DFT results

Formula & Symmetry & Functional & Calculated band gap E$_{g}$ [eV] \\
\hline
LiBi$_{9}$Si$_{6}$O$_{26}$ & P3 & DD-r²SCANH with spin-orbit coupling & 4.6 \\
rubidium uranium iodide (RbUI$_{6}$) & R$\bar{3}$ & HSE & 1.9 \\